compound	space group	functional	excess of the least direct gap over the band gap by DD-r2SCANH [eV]
Sr2CdP2	Cmc21	DD-r2SCANH with spin-orbit coupling	0.00
MgAl<sub>2</sub>SiN<sub>4</sub>	I-42m, tetragonal	DD-r2SCANH	0.20
Pb<sub>3</sub>W<sub>2</sub>O<sub>9</sub>	R-3m, rhombohedral	DD-r2SCANH with spin-orbit coupling	0.10
ZnAl2GeN4	I-42m	DD-r2SCANH with spin-orbit coupling	0.00
In<sub>2</sub>TeSe<sub>4</sub>	I4/m, tetragonal	DD-r2SCANH with spin-orbit coupling	0.15
BeSnP<sub>2</sub>	I-42d, tetragonal	DD-r2SCANH with spin-orbit coupling	0.17
Sr<sub>3</sub>TiGeO<sub>7</sub>	I4mm, tetragonal	DD-r2SCANH with spin-orbit coupling	0.41
KTlSe	R3m, rhombohedral	DD-r2SCANH with spin-orbit coupling	0.19
CsRu(CN)<sub>3</sub>	I-43m, cubic	DD-r2SCANH with spin-orbit coupling	0.00
KBiCl4	P-1	DD-r2SCANH with spin-orbit coupling	0.05
Cs<sub>8</sub>Ta<sub>6</sub>O<sub>19</sub>	I4/m, tetragonal	DD-r2SCANH with spin-orbit coupling	0.00
WO3	P212121	DD-r2SCANH with spin-orbit coupling	0.00
V<sub>2</sub>Mo<sub>2</sub>O<sub>11</sub>	P1, triclinic	DD-r2SCANH with spin-orbit coupling	0.37
LaFe3IrSb12	R-3	DD-r2SCANH with spin-orbit coupling	0.25
Y<sub>2</sub>W<sub>3</sub>O<sub>12</sub>	C2/c, monoclinic	DD-r2SCANH with spin-orbit coupling	0.09
K<sub>2</sub>NaSbSe<sub>2</sub>S<sub>2</sub>	Fmm2, orthorhombic	DD-r2SCANH with spin-orbit coupling	0.00